DFT results

## molybdenum diarsenide (P2₁)
DFT-LDA results
calculated band gap: 0.00 eV
expt.: MoAs2 (C2/m): band gap 0 eV (a metal, no gap)

## Ti₂Sn (Cmcm), (001) slab, 8.9 Å film
BEEF-vdW results
density of states within about 0.2 eV of the Fermi level: 1.528 states/eV per atom

## YbCeSe3 (Cmcm), (110) surface, 7.6 Å film
hybrid DFT (HSE06) results
remark: doubtful: this k-mesh is coarse for a metal
ionization potential: 5.02 eV

## TiNi₉Si₂ (P4/mmm), neutral vacancy on the Ni sublattice (V_{Ni}) (site 2 of 4), 48-atom cell
SG4 results
density of states within about 0.4 eV of the Fermi level: 0.606 states/eV per atom

## Zr₃Ta₃Al₂C₄ (P3m1), neutral vacancy on the Ta sublattice (V_{Ta}) (site 1 of 3), 36-atom cell
MS1 results
density of states within about 0.4 eV of the Fermi level: 0.247 states/eV per atom

## PtPd₃P (C2/m)
SG4 results
density of states within about 0.4 eV of the Fermi level: 0.497 states/eV per atom

## NbRh₂Pt (P4/mmm), vanadium incorporated on the Nb sublattice, 1 in 8
DFT (r2SCAN) results
substitution energy: 0.87 eV

## BaCa₅As₆ (Amm2)
DFT (r2SCAN) results
density: 3.868 g/cm³
mean distance to the nearest neighbour: 2.797 Å
lattice constant a: 6.002 Å
lattice constant b: 13.89 Å
lattice constant c: 8.110 Å
mean distance from Ca to its 6 nearest neighbours: 3.073 Å

## Sc4Zn (I4/mmm), Cd substituting for Zn, 1 in 5
optPBE-vdW results
density of states within about 0.4 eV of the Fermi level: 1.523 states/eV per atom

## zirconia (P4₂/nmc), Rh incorporated on the Zr sublattice (Rh_{Zr}), 1 in 16
vdW-DF-C09 results
net spin moment of the cell: 1 μB
largest spin moment on one atom: 0.622 μB

## Rh₅Co₈Ni₃ (P3m1), Pt incorporated on the Co sublattice (Pt_{Co}) (site 1 of 8), 12.5% Pt
DFT (r2SCAN) results
density of states within about 0.4 eV of the Fermi level: 0.940 states/eV per atom
spin polarisation near the Fermi level: -41.49 %
net spin moment of the cell: 17.87 μB
largest spin moment on one atom: 2.023 μB

## Li2HgSnTe4 (I-42m), Au substituting for Hg, 1 in 4
DFT (r2SCAN) results
substitution energy: 0.98 eV

## PbAl₂ZrO₆ (P3̄m1), (101̄0) slab, 11.9 Å film
r²SCAN+rVV10 results
surface energy: -0.10 J/m²

## Ni₅Ag₃ (Cmmm)
DFT (PBEsol) results
calculated band gap: 0.00 eV

## Ga₂SiSe (I4̄2d), (110) slab, 10.0 Å film
DFT (PBEsol) results
surface energy: 0.70 J/m²

## Hg₂Zn₃Se₅ (Cm), neutral Zn antisite on the Hg site (Zn_{Hg}) (site 2 of 2), 30-atom cell
r²SCANh results
calculated widest gap near the Fermi level: 0.946 eV
calculated gap between filled and empty levels: 0.946 eV